Simulation summary

Within PBE0-D3(BJ)/SMD//B3LYP-D4 with 12 explicit outer waters, the aqueous half-reaction [NiCl3(H2O)3] + e⁻ ⇌ [NiCl3(H2O)3]⁻ (remark: the method's mean absolute error on like measurements is 0.19 V; spin-contaminated) is found to have an E⁰ vs. standard hydrogen electrode of 2.30 V.